Fe3In4 in C2/m
functional: PET-OMat-S (machine-learned potential)
bulk elastic modulus: 77 GPa

Ta4V4Pd in Cm
functional: PET-OMat-S (machine-learned potential)
average volume per atom: 15.8 Å^3/atom

W8Mo in I4/mmm
functional: GGA-PBEsol
density of states within about 0.4 eV of the Fermi energy: 0.526 states/eV per atom

Ni3Cu2Al in P-3, neutral H interstitial, 36-atom cell
functional: HSE
density of states within about 0.4 eV of the Fermi energy: 0.383 states/eV per atom

Ti2Hf3C3N2 in R3m, neutral C monovacancy (site 3 of 3), 40-atom cell, μ_i = μ_i(pure element)
functional: r²SCAN
energy of formation: 1.87 eV

TaMo3S7Se in P3m1, S-site Br (site 3 of 7), 1/28 substitution
functional: r2SCAN+D3(BJ)
cell parameter a: 3.226 Å
unit cell dimension c: 24.89 Å
average distance from the dopant site to its 3 nearest neighbors: 2.663 Å
per-atom volume change ΔV/V_0: 0.627 %

Ga3SiCN3 in Pm
functional: HSE
calculated widest band gap in the vicinity of the Fermi level: 3.843 eV
calculated highest occupied to lowest unoccupied eigenvalue gap: 3.843 eV

Ca2TiNi3As4 in C222, Sb substituting for As (site 2 of 3), 1 in 12
functional: GGA-PBEsol
density of states within about 0.4 eV of the Fermi energy: 0.498 states/eV per atom

RhNiCu2 in C2/m, (010) facet, 5.1 Å thick
functional: BLYP
magnetic moment per atom: 0.26 Bohr magnetons per atom

NiAgBi2 in P-3m1, (10-10) facet, 11.1 Å thick
functional: HSE
remark: doubtful: it includes the strain energy of another functional's geometry
surface energy γ: 0.60 J/m^2

BeCd3TeSe3 in R3m
functional: r²SCAN
transverse acoustic velocity v_T in polycrystalline form: 1.914 km s⁻¹
Debye temperature Θ_D from the average sound velocity: 213.1 K

Hg3Zn2Te5 in R3m
functional: r²SCAN
average volume per atom: 32.6 Å^3/atom